DFT results

According to r²SCAN, KLu<sub>2</sub>CuS<sub>4</sub>(130) in Cmcm (another cut) has a surface energy of 0.7 J/m2.